DFT results

Within r²SCAN+rVV10, the reaction Y-O + NH3 → Y-NH2 + H-O of one molecule with one Y-O bond in amorphous-phase Y2O3 (transition structure for attack on a 2.19 Å bond picked for a low-energy TS, target Y 6-fold coordinated by O, leaving O 3-fold by Y at 113° and 124° to the bond) (remark: a learned potential made the glass; other bonds change too; the attacked bond doesn't fully break) is found to have a Bader charge on Y at the site of attack of 2.19 e, a q_Bader(leaving O) of -1.43 e, a q_Bader(N of the molecule) of -1.44 e and a Bader charge on the transferred H atom of 0.57 e.